Computed values

We ran HSE06 on a gallium–vacancy defect pair ($\mathrm{Ga_{Ge}}$–$\mathrm{V_{O}}$) in rutile germanium dioxide (space group P4$_2$/mnm, tetragonal) (charge 0, spin 1/2, about Cs symmetry, nucleus: Ge with 5 O at 1.79 to 1.85 Å, 3.63 Å from the atom with the most spin) (remark: this charge is never the stable one; the isotropic part lacks core polarization) and found that its smallest-magnitude principal value of the ⁷³Ge hyperfine tensor is -17.5 MHz, its intermediate-magnitude principal value of the ⁷³Ge hyperfine tensor is -17.6 MHz and its largest-magnitude principal value of the ⁷³Ge hyperfine tensor is -21.2 MHz.